DFT results

r2SCAN+D3(BJ)-ATM predicts that ScInGaAl3P6 (P3, No. 143) has a volume of 22 Å³ per atom. r²SCAN predicts that MgY3C (Pm-3m, No. 221) (+3% uniaxial strain along [110]) has a volume of 25 Å³ per atom.